ωB97M-V//ωB97X-D3(BJ) run on the gas-phase dissociation WF5⁻ → WF4 + F⁻ (remark: not checked against measurements) finished: ΔE_diss(0 K) = 3.60 eV
HISS run on an O vacancy near the interface of Al2O3 on GaN(0001), 1.1 Å into the amorphous Al2O3 from interface 1, the Ga face, (0001), of GaN against Al2O3, at a site bonded to 2 Al + 1 Ga, Fermi level at the VBM of GaN, against O2 molecules (remark: one site in one model; not checked against measurements) finished: E^f (q = 0) = 6.21 eV
r²SCAN+rVV10 run on bare molybdenum(110), reaction C2H3O* + H2 → C2H4O + H* at a full inhibitor layer of acetic acid (bound by AcOH → C2H3O* + O* + ½ H2; 3.9 per nm²), 1.54 nm² cell (remark: this method missed its lab check on layers' densities and losses) finished: activation energy from the adsorbed state = 0.30 eV, apparent barrier (transition state vs. separated reactants) = 0.22 eV, energy change of reaction from isolated reactants to adsorbed products = -0.51 eV, net reaction energy with reactants and products at infinite separation = 1.03 eV, overall energy change from isolated reactants to isolated products (with annealing of the surface) = 0.88 eV, by-product desorption energy = 1.54 eV
PBE0-D4//rev-vdW-DF2 run on gaseous Al2(dmae)2Cl4 in the saturated vapor over solid Al2(dmae)2Cl4, molecular crystal, space group P21/c, 2 formula units per primitive cell, hypothetical packing copied from the Ga analogue (remark: the same calculation in rev-vdW-DF2 missed its lab check on differences between like compounds; melting and decomposition are ignored; this method overstates metal-organics' vapor pressures, on average over tenfold) finished: yi at T_sat(1 Torr) = 1
ωB97M-V/SMD//B3LYP-D4 run on the first intermediate in the aqueous cleavage of the Si-O bond of Si(OH)F2-OSiH3 (a cluster model of SiO2) by water, 3 further explicit waters, in pure water, associative path; at this point: adduct finished: WBI of the Si–O bond to the leaving group = 0.69, IAO charge on the central Si atom = 1.98 e, q_IAO(leaving O) = -1.03 e
B2GP-PLYP-D3(BJ)//ωB97X-D3(BJ) run on gas-phase dissociative electron attachment e⁻ + AlMe2F → AlMe2⁻ + F (remark: not checked against measurements) finished: thermodynamic threshold (T = 0 K) = 6.08 eV
HSE06 on r²SCAN geometries run on amorphous phase of In-Ga-Zn-O with 2:1:1 cation stoichiometry, O atom (bonded to 1 In, 1 Ga and 2 Zn; 3.88 Å from the defect) at interstitial H (charge +1; as a hydroxyl; nearest metals Zn at 2.2 Å, Ga at 2.4 Å, Zn at 2.4 Å, In at 2.6 Å and In at 2.8 Å) (remark: such values missed their lab check; a learned potential made the glass; the sign means little, as η is near 1) finished: ¹⁷O quadrupolar coupling constant C_Q = -2.64 MHz
ωB97M-V//ωB97X-D3(BJ) run on the gas-phase dissociation In(OAc)3⁻ → In(OAc)2 + OAc⁻ (remark: not checked against measurements) finished: ΔE_diss(0 K) = 1.85 eV
r²SCAN-D4//ωB97X-D3(BJ) run on gas-phase EI fragmentation pathway IrH₂F₂ + e⁻ → IrH₂F + F⁺ + 2e⁻ (remark: not checked against measurements) finished: thermodynamic threshold (T = 0 K) = 21.90 eV
ωB97M-V//ωB97X-D3(BJ) run on the gas-phase dissociation GeMe3Cl⁺ → GeMe3 + Cl⁺ (remark: not checked against measurements) finished: ΔE_diss(0 K) = 7.96 eV
harmonic transition-state theory on rev-vdW-DF2 run on SiCl₂(CH₃)₂* → SiCl(CH₃)₂* + Cl* on W(110) (remark: this method missed its lab check on barriers) finished: log10 of the forward rate constant in s⁻¹ at 200 °C = 8.1, log10 of the forward rate constant in s⁻¹ at 300 °C = 8.8, log10 of the forward rate constant in s⁻¹ at 400 °C = 9.3, log10 of the reverse reaction rate per site in s⁻¹ at unit coverages and 300 °C = -7.2, reactive sticking coefficient at 300 °C (log10) = -1.9
r2SCAN meta-GGA run on boron at the coincidence-lattice interface of iridium (111) with the aluminum-terminated (0001) face of α-phase Al₂O₃, most stable interstitial site, one solute atom per 0.77 nm², matched at 3:1 surface cells, rotated by 30°, Al2O3 strained by -1.1% and -1.1% (remark: not checked against measurements; an idealized interface, with no sites tried inside the Al2O3; the cell's two interfaces act on each other across the thin layer) finished: energy change on moving the solute from an interstitial site in bulk Ir to the segregation site = -1.36 eV